Simulation summary

gas-phase dissociative electron attachment e⁻ + V(NEtMe)2 → V(NEtMe)⁻ + NEtMe by B2GP-PLYP-D3(BJ)//ωB97X-D3(BJ) (remark: not checked against measurements) -> minimum energy thermochemically required for the reaction at 0 K 2.76 eV
fluorinated rutile SnO₂ (110) facet with 9.3 × 10¹⁴ F atoms/cm², reaction Sn(CH3)3* + F* + Al(CH3)3(g) → Sn(CH3)4* + AlF(CH3)2(g) at a top Sn atom (originally bonded to 5 O and 1 F), 1.29 nm² surface cell by rev-vdW-DF2//r²SCAN+rVV10 (remark: not checked against measurements; a state may be metastable; sensitive to the slab's thickness; the last uptake includes an O atom's return to its site) -> reaction energy of the ligand uptake step 0.34 eV
(2×2) phase of oxygen on Ru(0001) (0.25 monolayer, threefold hcp sites) after chlorine adsorption to a coverage of 4.0 atoms nm⁻², removal of one surface atom as Ru(g), 1.01 nm² surface cell by rev-vdW-DF2//r²SCAN+rVV10 (remark: not checked against measurements; a rebuilt layer, which a real surface needn't reach; an upper bound) -> E_rem, lowest value among the sites found, any ligands sourced from the surface 8.13 eV
cleavage of the Ge–Si bond by aqueous OH⁻ in the Ge(SiH₃)₃-SiH₃ cluster model of SiGe, adduct-free direct pathway, 1 M etchant, 3 added explicit waters by B3LYP-D4/C-PCM (remark: this method missed its lab check; ωB97M-V's barriers for Ge and SiGe are far above those from measured etch rates) -> ΔG at 25 °C from the lower to the upper of the two points defining the ωB97M-V barrier 132.1 kJ/mol
otherwise H-passivated Si(001)-2×1 surface with rebonded SB steps, reaction Ga(CH3)3(g) → Ga(CH3)2* + CH3* (dissociative adsorption) at the two atoms of the upper terrace's last dimer (bare Si and bare Si), 4.73 nm² surface cell by r²SCAN+rVV10 (remark: this method missed its lab check on barriers; a bare dimer is flat rather than buckled in some state; no saddle was found; the barrier from the intact adsorbed state is unknown) -> E_act, measured from the start of the reaction coordinate 0.00 eV
Al-doped rutile TiO₂ with 2 Al replacing Ti and 1 O vacancy per 8 formula units, (110)-oriented film constrained to the IrO₂ lattice, most stable arrangement tested, Cm phase, ideal rutile frame with a ≤ b, single-domain state at fixed strain and 0 K by r²SCAN+rVV10 with PBEsol's Born charges and ε∞ (remark: this method missed its lab check; the cell is polar, so this may be a frozen ferroelectric's response; undoped rutile TiO2 comes out much too soft) -> effective out-of-plane k value over ±1 MV/cm 31.5, out-of-plane ΔP at 1 MV/cm (stiffer polarity) 2.59 μC cm⁻², ESD (1 MV/cm, field normal to film, stiffer sense) 1.28 J/cm³
a-InGaZnO₄ (cooling rate 270 K/ps), O atom (bonded to 2 In and 1 Ga at 1.83 to 2.30 Å), quenched sample no. 3, free of defects by LAK on r²SCAN geometries (remark: such values missed their lab check; a learned potential made the glass) -> oxygen-17 quadrupolar coupling C_Q 4.82 MHz
a-HfO₂ slab with 6.7 surface OH per nm², inhibitor layer of 1,2-ethanedithiol (bound by ethanedithiol + OH* → C2H5S2* + H2O), 1.19 nm² supercell by optB88-vdW//r²SCAN+rVV10 (remark: r2SCAN+rVV10 missed its lab check on layers' densities and losses; one patch of a glass that a learned potential made; the full layer is unfavourable at 200 °C and 100 Pa) -> saturation coverage θ_sat (filled until no sites remain or further molecules gain over 0.7 eV less than the first) 3.3 molecules per nm²
the gas-phase dissociative electron attachment e⁻ + TaFCl2 → TaCl2 + F⁻ by CCSD(T)//ωB97X-D3(BJ) (remark: not checked against measurements; a ground state's spin is unsure) -> minimum energy thermochemically required for the reaction at 0 K 3.07 eV
amorphous indium gallium zinc oxide with an atomic ratio of In:Ga:Zn = 3:1:2, H atom (of a hydroxyl; nearest O at 0.988 and 1.65 Å; its O has Ga at 1.92 Å (which has 5 O), Zn at 1.94 Å (5 O)) at an O vacancy holding two H (charge +2; as one H on metal and a hydroxyl; the missing O was bonded to 2 In and 1 Ga; nearest metals In at 2.1 Å, In at 2.4 Å, Ga at 2.4 Å, Ga at 3.2 Å and Zn at 3.5 Å) by LAK on r²SCAN geometries (remark: such values missed their lab check, which had only other elements; a learned potential made the glass) -> NQCC C_Q for ²H 0.211 MHz, EFG asymmetry parameter η 0.02
Chevrel-phase TlMo₆Se₈, crystal structure from r2SCAN by PBEsol + Boltzmann transport with a constant mean free path (remark: the same calculation in r2SCAN missed its lab check; a component's sign depends on the scattering that is assumed) -> ordinary R_H at 295 K (H ∥ a, low-field limit, negative if electron-like) 5.38 ×10⁻¹⁰ m³/C, ordinary weak-field Hall coefficient at 295 K with the field along the c axis (negative for electron-like carriers) -4.79 ×10⁻¹⁰ m³/C, 295 K ordinary Hall coeff. (low field, avg. over directions, − for electrons, + for holes) 1.99 ×10⁻¹⁰ m³/C
Cu (copper) (Fm3̄m), vacancy-trapped nitrogen, N neighboring 5 Cu, incl. vacancy formation, μ_N from NH₃ with H₂ as product by r2SCAN meta-GGA (remark: not checked against measurements) -> solution energy without ZPE correction 3.75 eV, dissolution energy including zero-point vibrational energy 3.32 eV
aqueous oxidation of the Si-P bond of SiH2(OH)-PH2 (a cluster model of phosphorus-doped silicon) by peracetic acid, 3 additional explicit water molecules, 1 M etchant, stepwise oxidation by ωB97M-V/C-PCM//B3LYP-D4 (remark: this method missed its lab check; no saddle was found, so a constrained structure stands in for it) -> Gibbs free energy of TS3 (Si-O bond cleavage and H transfer) relative to the separated reactants at 25 °C -253.8 kJ/mol
amorphous SiO2 with 4.1 OH per nm², reaction OH* + FC6H4NH2 → C6H5FN* + H2O, 1.45 nm² cell, gas at 10 Pa by transition-state theory on ωB97M-V//r²SCAN+rVV10 (remark: r2SCAN+rVV10 missed its lab check on sticking probabilities; one patch of a glass that a learned potential made; the slab has a lower form) -> activation energy for reaction out of the adsorbed state from the Arrhenius equation at 250 °C 1.61 eV, decadic logarithm of the rate coefficient in s⁻¹ for reaction out of the adsorbed state at 250 °C -2.9, log10(k_−1/s⁻¹) for the reverse step at 250 °C 2.6, log10 of the fraction of impinging molecules that react at 250 °C -11.0
Zn-Nb co-doped h-BN-like GaN (16.7% Zn, 8.33% Nb of cation sites), constrained to be planar, fully relaxed Ga₃₆Zn₈Nb₄N₄₈ supercell, one special quasi-random structure by r²SCAN+rVV10 (remark: not checked against measurements) -> relative energy (wurtzite phase = 0) 366.9 meV per formula unit
alpha-silicon nitride, interstitial Ti atom, best-case growth conditions for incorporation, μ_Ti = -1.67 eV with the elemental standard state as zero by r²SCAN with HSE06 band edges (remark: a lower state may be missing; an unsure finite-size correction; not checked against measurements) -> formation energy (charge +3, Fermi level at VBM) -3.02 eV, formation energy (charge -4, Fermi level at VBM) 28.19 eV
gaseous RuH(CO)⁺, triplet, cation of: carbonylhydridoruthenium by ωB97X-D3(BJ) -> Hirshfeld charge of the ruthenium atom 0.82 e, Hirshfeld charge of the hydrogen atom 0.02 e, Hirshfeld charge on the CO ligand 0.15 e, Hirshfeld spin density on Ru 1.98, Hirshfeld spin density on H 0.01, spin population (Hirshfeld) of coordinated CO 0.01
the gas-phase dissociative electron attachment e⁻ + BMe2(iPr) → BMe(iPr)⁻ + CH3 by PBE0-D3(BJ)//ωB97X-D3(BJ) (remark: not checked against measurements) -> minimum energy thermochemically required for the reaction at 0 K 4.31 eV
transition state of the gas-phase abstraction Ru(EtCp)(dmpd) + CH3 → Ru(CH3C(CH2)CHC(CH2)CH2)(EtCp) + CH4, doublet path; dmpd: 2,4-dimethylpentadienyl by ωB97X-D3(BJ) -> r(C–H) for the bond being broken 1.30 angstrom, Mayer bond index of the breaking C···H bond 0.56, r(C–H) for the bond being formed 1.41 angstrom, Mayer bond order (MBO) of the C–H bond being formed 0.49
gas-phase dissociation WMe4 → WMe3 + CH3 by PBE0-D3(BJ)//ωB97X-D3(BJ) (remark: not checked against measurements) -> bond dissociation energy (BDE) at 0 K 2.93 eV
H_i point defect near the interface of a-HfO₂ on a-InGaZnO₄, 1.3 Å inside a-HfO₂ from interface 1, coordinated by 1 O (q = +1) or 2 Hf (q = -1) by TASK (remark: one site in one model; shallow levels aren't counted) -> Fermi-level-independent charge state in the band gap of amorphous InGaZnO₄ 1 e
the gas-phase dissociative ionization e⁻ + BiI2 → BiI⁺ + I + 2 e⁻ by B2GP-PLYP-D3(BJ)//ωB97X-D3(BJ) (remark: not checked against measurements) -> minimum energy thermochemically required for the reaction at 0 K 9.50 eV
gas-phase dissociative ionization e⁻ + Si(vinyl)Cl2 → SiCl2 + C2H3⁺ + 2 e⁻ by ωB97M-V//ωB97X-D3(BJ) (remark: not checked against measurements) -> minimum energy thermochemically required for the reaction at 0 K 10.69 eV
wurtzite GaN with Mg on 33.3% of the cation sites and Nb on 16.7% of the cation sites, stress-free, one quasi-random Ga24Mg16Nb8N48 cell, uniform polarization reversal through the layered hexagonal structure by r2SCAN meta-GGA (remark: not checked against measurements) -> transition-state energy for polarization switching, relative to the initial polar state 129.4 meV per formula unit, energy of the polarization-reversed state with respect to the starting state, for a fixed dopant arrangement -6.3 meV per formula unit, half of the polarisation reversal 2P_s along the c-axis 117.8 μC cm⁻²